{"formula": "zinc-blende gallium(III) antimonide", "sg": "F-43m, no. 216", "xc": "PBE+D3(BJ)", "E_f [eV/atom]": -0.1, "expt.": "formation enthalpy = -43.9 kJ/mol (298 K)"}